{"compound": "o-HfO₂", "space_group": "Pca2₁", "system": "Zr_Hf defect, net spin 0 μB at charge 0 and 1 μB at charge -1", "method": "HISS", "remark": "such values missed their lab check", "vertical absorption energy for exciting an electron from the defect at charge -1 to the conduction band [eV]": 1.60, "E_em for hole capture at q = -1 (vertical, if radiative) [eV]": 5.37}
{"compound": "Si(100)-(2×1), with one H on each dimer atom", "system": "etch step (*Si)2(*SiH)Si• + CCl4(g) → (*Si)2(*SiH)SiCl + CCl3(g) (the dangling bond taking Cl from CCl4), 1.18 nm² cell", "method": "r²SCAN+rVV10", "remark": "its k-points omit Γ, so the gap may be too wide", "calculated band gap of the thin slab before the reaction step, including surface states [eV]": 1.12, "calculated HOMO–LUMO gap of the thin slab after the step (including surface states, any gaseous product removed) [eV]": 1.67}
{"compound": "diffusion of the pair of substitutional Sb and a vacancy on Si sites along the (113) twin boundary in C54 TiSi2", "system": "with a the shortest axis and c the longest", "method": "r²SCAN", "remark": "not checked against measurements", "E_segr vs the same defect in bulk TiSi₂ (<0 = bound) [eV]": -2.54}
{"compound": "Si₂N₂O (amorphous, surface groups per nm²: 1.7 NH₂, 3.4 OH, 3.4 NH)", "system": "etch step (*NH)(*O)Si(OH)2 + H2O(g) → (*O)Si(OH)3 + *NH2 (H2O breaking the Si-N back bond, with a neighbouring group of the surface as the proton's relay; once the site has reacted with 1 H2O), at the Si that starts bonded to O at 1.62, O at 1.63, O at 1.66 and N at 1.71 Å, whose 1.71 Å bond breaks, 1.18 nm² cell", "method": "RPBE//r²SCAN+rVV10", "remark": "not checked against measurements; one patch of a glass that a learned potential made; one site of one small amorphous model; the surface is metastable, as it has a lower form", "adsorption energy E_ads before reaction (negative = exothermic) [eV]": -0.43, "net energy change from non-interacting reactants to product at the preferred site among those tested [eV]": 1.24}
{"compound": "wurtzite GaN", "system": "nearest-neighbor Sn_Ga–Fᵢ pair, charge +1, spin 1/2, about C1 symmetry, nucleus: Ga with 4 N at 1.95 to 1.96 Å, 2.68 Å from the atom with the most spin", "method": "HSE", "remark": "the isotropic part lacks core polarization", "isotropic hyperfine parameter a(⁶⁹Ga) [MHz]": -28.0, "anisotropic part (A∥ − a_iso)/2 of the ⁶⁹Ga hyperfine interaction [MHz]": 0.75}
{"compound": "amorphous In-Zn oxide (In:Zn = 1:3)", "system": "O atom (bonded to 4 Zn; 3.55 Å from the defect) at an O vacancy (charge 0; the missing O was bonded to 4 Zn; nearest metals Zn at 1.6 Å, Zn at 1.8 Å, Zn at 1.9 Å, Zn at 2.1 Å and Zn at 3.5 Å)", "method": "r²SCAN", "remark": "not checked against measurements; a learned potential made the glass; with the core hole its sign may differ", "initial-state contribution to the O 1s binding energy shift from the average over O atoms in the defect-free film [eV]": 0.33, "initial-state chemical shift of the O 1s XPS binding energy from the same atom's defect-free value [eV]": 0.09}
{"compound": "clean wurtzite ZnO(101̄0)", "system": "ordered monolayer of the thiol C7H8S (R-SH → RS* + H*, R = benzyl, H* on a surface anion), 2.39 molecules per nm², 2 per cell", "method": "BEEF-vdW on rev-vdW-DF2 geometries", "remark": "this kind of calculation missed its lab check; such changes were mostly too negative", "Φ_coated − Φ_uncoated (step in E_vac at zero band bending) [eV]": -0.94}
{"compound": "4H-SiC", "space_group": "P6₃mc", "system": "nearest-neighbor Cl_C–Ga_Si pair, 4H polytype, charge -2, on the C site with 4 Si at 1.88 to 1.90 Å and the Si site with 4 C at 1.88 to 1.89 Å, atom: Si with 3 C at 1.85 to 1.86 Å and 3 Si at 2.48 to 2.49 Å, 2.6 Å from the defect", "method": "PBEsol ΔSCF on r²SCAN geometries", "remark": "such values missed their lab check; the frozen core may make Si's shifts 10 to 20% too large", "silicon 2p core-electron binding energy minus its value at the same site in the defect-free lattice [eV]": -1.56, "Si 2p binding energy minus its site-averaged value in the defect-free lattice [eV]": -1.54}
{"compound": "α-quartz SiO2", "space_group": "P3221", "system": "Sn on Si's site next to Sn on Si's site, charge -1, spin 1/2, about C1 symmetry, nucleus: O with 1 Si at 1.60 Å and 1 Sn at 1.97 Å, 3.86 Å from the atom with the most spin", "method": "r²SCAN on HSE06 geometries", "remark": "a lower, rearranged state exists; in a test radical the isotropic part was over 25% off the all-electron value", "isotropic ¹⁷O HFCC [MHz]": -79.2, "¹⁷O dipolar hyperfine coupling T (A∥ = a_iso + 2T) [MHz]": -15.1}
{"compound": "germanium (100) surface in the 2×1 reconstruction with one hydrogen atom bonded to each dimer atom", "system": "Si atom (in Cl5Si2; bonded to 2 Cl and Si, and to Ge of the surface) of the adsorbed product of the step Ge-H* + Si2Cl6 → Ge-Si(SiCl3)Cl2* + HCl (SiCl3 = trichlorosilyl), coverage 0.78 per nm²", "method": "PBEsol ΔSCF on r²SCAN+rVV10 geometries", "remark": "not checked against measurements; the product may have lower forms", "Si 2p3/2 core-level shift (CLS) from the line of Si with bonds to 3 Cl and to Si in gas-phase Si₂Cl₆ [eV]": -2.90}
{"compound": "substitutional N on the C site with added H near the SiO₂/4H-SiC{0001} interface", "system": "3.9 Å into the 4H-SiC from interface 1, the Si face, (0001), of 4H-SiC against SiO2", "method": "HSE", "remark": "one site in one model; shallow levels aren't counted; the passivant doesn't stay bonded at the defect; its depth differs with its charge", "equilibrium defect charge at E_F − E_V = 0, referenced to the 4H-SiC valence band [e]": 2, "q(E_F = E_C), 4H-SiC [e]": 0.00}
{"compound": "gaseous Al2(C8H18As)2(Et)4 (C8H18As has SMILES CC(C)(C)[As-]C(C)(C)C)", "system": "from the crystal with space group P2/c, 2 formula units per primitive cell, hypothetical packing copied from the In analogue", "method": "rev-vdW-DF2", "dipole moment μ [D]": 0.16, "average length of the Al–C bonds [angstrom]": 2.002, "average length of the Al–As bonds [angstrom]": 2.587}
{"compound": "InGaZnO₄ in a low-density amorphous state at 5.53 g/cm³", "system": "mean spectrum of 64 random O atoms, defect-free, 1 eV broadening, energy scale calibrated to ZnO's measured peak", "method": "r²SCAN with half a core hole", "remark": "such values missed their lab check; a learned potential made the glass", "onset energy of the oxygen K-edge NEXAFS spectrum at the 0.25 Mb level [eV]": 531.90, "O K-edge XAS centroid (528–548 eV) [eV]": 538.86, "E_peak of the O K-edge absorption (single peak) [eV]": 536.7}
{"compound": "Si₃N₄(0001) (β phase) covered by NH₂ at 6.0 per nm² and NH at 6.0 per nm²", "system": "etch step (*N)2(*NH)Si(NH2) + HCl(g) + H2O(g) → (*N)2(*NH)SiCl + H2O(g) + NH3(g) (HCl replacing NH2, with H2O as the proton's relay), 1.50 nm² cell", "method": "ωB97M-V//r²SCAN+rVV10", "remark": "r2SCAN+rVV10 missed its lab check on barriers; a higher saddle may lie on the way; the saddle covers only a later part of the step", "reaction barrier with respect to the adsorbed reactant [eV]": 2.03, "energy of the transition state relative to the isolated reactants [eV]": 0.41}
{"compound": "cubic SrTiO3", "space_group": "Pm-3m", "system": "Rh on Ti's site, in the growth that favours it most, with chemical potentials relative to the elements of -0.58 eV for Rh and -8.49 eV for Ti", "method": "r²SCAN with HSE06 band edges", "remark": "a lower state may be missing; not checked against measurements", "E_form at the VBM (q = +3) [eV]": -1.88}
{"compound": "the reaction Al(N(CH3)2)2(iPr-amd)* → Al(N(CH3)2)2* + iPr-amd* on Al/Cu-terminated θ-CuAl2(101)", "system": "iPr-amd: N,N'-diisopropylacetamidinate", "method": "optB88-vdW//rev-vdW-DF2", "remark": "the same calculation in rev-vdW-DF2 missed its lab check; the surface itself rearranges; DFT didn't follow the whole path", "transition-state energy relative to the adsorbed reactant [eV]": 1.29, "saddle-point energy with respect to the gaseous reactant [eV]": -0.83}